Computed values

r2SCAN meta-GGA predicts that BaLaAu4 in I-4m2, No. 119 has a number of 5d electrons per gold atom in filled states of 9.7 and a mean energy of the filled gold 5d states measured from the Fermi level of -4.59 eV.

r2SCAN meta-GGA predicts that LaRh4Ga6 in P-6m2, No. 187 has a shortest Rh–Ga bond length of 2.53 Å and a shortest La–Ga bond length of 3.19 Å.

r2SCAN meta-GGA predicts that CsNa3P4O12·4H2O in Imm2, No. 44 has a heat of formation of -1.90 eV atom⁻¹.

r2SCAN meta-GGA gives TmPt2B in P6222, No. 180 a bare plasma frequency ωpl of 1.65 eV, a root mean square (RMS) electron velocity on the Fermi surface of 2.85 ×10⁵ m/s, a product of resistivity and mean free path of 61.2 ×10⁻¹⁶ Ω m², a ħω_p,min of 1.34 eV, a maximum Drude plasma frequency of 2.15 eV and a ρλ along the most favorable axis of 47.1 ×10⁻¹⁶ Ω m².

r²SCAN shifted to the HSE06 gap predicts that Pb4P6N12S in I-43m, No. 217 has a photon energy at which the direct absorption coefficient reaches 10 μm⁻¹ of 4.08 eV, an optical absorption coefficient for vertical transitions at a wavelength of 589 nm of 0.00 per μm and an ideal solar cell efficiency for a 0.5 μm thick absorber with direct absorption only of 1.0 %.

r2SCAN meta-GGA gives Nb14MoRh in P4/mmm, No. 123 an orbital-resolved DOS at EF for Nb 4d (eV⁻¹ per Nb atom) of 0.86, an orbital-resolved DOS at EF for Mo 4d (eV⁻¹ per Mo atom) of 0.73 and an orbital-resolved DOS at EF for Rh 4d (eV⁻¹ per Rh atom) of 0.38.

r2SCAN meta-GGA gives La2CuIn in P4/mmm, No. 123 (remark: metallic, and in good metals electrons carry most of the heat) a B/G of 2.60, a longitudinal wave speed cL of 3.37 km/s, a speed of sound (transverse waves) of 1.70 km/s, a Debye sound velocity vD of 1.90 km/s, a TD of 188 K and a minimum lattice contribution to the thermal conductivity of 0.41 W/m-K.

r2SCAN meta-GGA gives Ti3SnCN in P-3m1 a bare plasma frequency ωpl of 3.67 eV, a root mean square (RMS) electron velocity on the Fermi surface of 3.94 ×10⁵ m/s, a product of resistivity and mean free path of 16.0 ×10⁻¹⁶ Ω m², a ħω_p,min of 2.33 eV, a maximum Drude plasma frequency of 4.19 eV and a ρλ along the most favorable axis of 12.1 ×10⁻¹⁶ Ω m².

HSE06 hybrid DFT predicts that RhPuF6 in R-3, No. 148 has a calculated VBM–CBM gap of 2.54 eV.

r²SCAN+rVV10 predicts that NiBSe3 in C2/m, No. 12 has an E_hull of 27 meV/atom, an atomization energy per atom of 4.14 eV atom⁻¹ and a crystal density of 5.65 g/cc.

r2SCAN meta-GGA predicts that La2Pt6SiSb in Pmmn, No. 59 has a volume per atom of 20.9 Å³ per atom.

r²SCAN shifted to the HSE06 gap predicts that NaCaP3O9 in P-1, No. 2 has a photon energy at which the direct absorption coefficient reaches 1 μm⁻¹ of 8.20 eV, a calculated onset energy in excess of the band gap Eg of 0.66 eV, a photon energy at which the direct absorption coefficient reaches 10 μm⁻¹ of 9.30 eV, an optical absorption coefficient for vertical transitions at a wavelength of 589 nm of 0.00 per μm and an ideal solar cell efficiency for a 0.5 μm thick absorber with direct absorption only of 0.0 %.